First-principles data

With transition-state theory on optB88-vdW//r²SCAN+rVV10 (no better than guessing on published processes), we obtain for the initial uptake of bis(cyclopentadienyl)ruthenium after the inhibitor bis(dimethylamino)dimethylsilane (100 Pa; a full layer wherever it stays) on bare TiN(100) against amorphous SiO2 terminated by 4.1 OH per nm² (precursor at 10 Pa) (remark: r2SCAN+rVV10 missed its lab check on sticking probabilities; first steps on ideal surfaces, not a film's selectivity; one patch of a glass that a learned potential made; the limits are for a further step that takes 1 s or no time; the slab has a lower form; this approach missed its lab check on selectivity; uptake on SiO2 may be too high; uptake on TiN(100) is rough) a lower-bound estimate of the decadic logarithm of the uptake-rate ratio of TiN(100) to SiO2 at 150 °C of 6.1, a lower-bound estimate of the decadic logarithm of the uptake-rate ratio of TiN(100) to SiO2 at 250 °C of 4.3, a lower-bound estimate of the decadic logarithm of the uptake-rate ratio of TiN(100) to SiO2 at 350 °C of 7.5, an upper-bound log10 uptake-rate ratio TiN(100)/SiO2 at 150 °C of 9.1, an upper-bound log10 uptake-rate ratio TiN(100)/SiO2 at 250 °C of 6.7 and an upper-bound log10 uptake-rate ratio TiN(100)/SiO2 at 350 °C of 10.5.